Calculated properties

antipolar orthorhombic (Pbca) ZrO2 with Si on 12.5% of the cation sites, with the dopants filling adjacent cation planes in turn, normal to the polar phase's c axis (Zr₂₈Si₄O₆₄ supercell, zero stress) was studied in DFT-PBEsol (remark: not checked against measurements; the monoclinic phase is strongly distorted), where its energy difference from the monoclinic phase, E − E_monoclinic equals 75.6 meV per formula unit. ZrO₂, tetragonal, S.G. P42/nmc, 12.5% of cation sites occupied by Si (fully relaxed Zr₂₈Si₄O₆₄ supercell, one special quasi-random structure) was studied in DFT-r2SCAN (remark: the same calculation in r2SCAN+rVV10 missed its lab check; the monoclinic phase is strongly distorted; a more distorted form of the stress-free monoclinic phase is lower; the tetragonal cell is distorted, and is tetragonal only on average), where its energy difference from the monoclinic phase, E − E_monoclinic equals -60.3 meV per formula unit. Within HSE06 on r2SCAN+rVV10 geometries, Hf₀.₅Zr₀.₅O₂, tetragonal, S.G. P42/nmc, 37.5% of cation sites occupied by Sn (fully relaxed Sn₁₂Hf₁₀Zr₁₀O₆₄ supercell, one special quasi-random structure) (remark: the same calculation in r2SCAN+rVV10 missed its lab check; the monoclinic phase is strongly distorted) is found to have an energy difference from the monoclinic phase, E − E_monoclinic of 76.5 meV per formula unit. Within r2SCAN+rVV10, non-polar orthorhombic (Pbcn) HfO2 with Ge on 18.8% of the cation sites (stress-free, one quasi-random Hf26Ge6O64 cell) (remark: not checked against measurements; the monoclinic phase is strongly distorted) is found to have an energy difference from the monoclinic phase, E − E_monoclinic of 26.4 meV per formula unit. ZrO₂ + 37.5 at.% Ti (cation basis), orthorhombic Pbca, antipolar (fully relaxed Zr₂₀Ti₁₂O₆₄ supercell, one special quasi-random structure) was studied in HSE06 on r2SCAN+rVV10 geometries (remark: not checked against measurements), where its energy difference from the monoclinic phase, E − E_monoclinic equals 107.1 meV per formula unit. HfO₂, tetragonal, S.G. P42/nmc, 25% of cation sites occupied by Ge (fully relaxed Hf₂₄Ge₈O₆₄ supercell, one special quasi-random structure) was studied in DFT-PBEsol (remark: the same calculation in r2SCAN+rVV10 missed its lab check; the monoclinic phase is strongly distorted; the tetragonal cell is distorted, and is tetragonal only on average), where its energy difference from the monoclinic phase, E − E_monoclinic equals 16.0 meV per formula unit. Within r2SCAN+rVV10, ZrO₂, tetragonal, S.G. P42/nmc, 18.8% of cation sites occupied by Ge (fully relaxed Zr₂₆Ge₆O₆₄ supercell, one special quasi-random structure) (remark: this method missed its lab check; the monoclinic phase is strongly distorted) is found to have an energy difference from the monoclinic phase, E − E_monoclinic of -23.4 meV per formula unit. HfO₂, tetragonal, S.G. P42/nmc, 37.5% of cation sites occupied by Sn (fully relaxed Hf₂₀Sn₁₂O₆₄ supercell, one special quasi-random structure) was studied in HSE06 on r2SCAN+rVV10 geometries (remark: the same calculation in r2SCAN+rVV10 missed its lab check; the monoclinic phase is strongly distorted; the tetragonal cell is distorted, and is tetragonal only on average), where its energy difference from the monoclinic phase, E − E_monoclinic equals 95.2 meV per formula unit. Hf₀.₅Zr₀.₅O₂, tetragonal, S.G. P42/nmc, 25% of cation sites occupied by Ge (fully relaxed Hf₁₂Zr₁₂Ge₈O₆₄ supercell, one special quasi-random structure) was studied in r2SCAN+rVV10 (remark: this method missed its lab check; the monoclinic phase is strongly distorted; the tetragonal cell is distorted, and is tetragonal only on average), where its energy difference from the monoclinic phase, E − E_monoclinic equals -7.7 meV per formula unit. Within DFT-PBEsol, Al+P co-substituted Hf₀.₅Zr₀.₅O₂ with the tetragonal P42/nmc structure (cation-site fractions: 9.38% Al, 9.38% P) (fully relaxed Hf₁₃Zr₁₃Al₃P₃O₆₄ supercell, one special quasi-random structure) (remark: the same calculation in r2SCAN+rVV10 missed its lab check; the tetragonal cell is distorted, and is tetragonal only on average) is found to have an energy difference from the monoclinic phase, E − E_monoclinic of -62.9 meV per formula unit.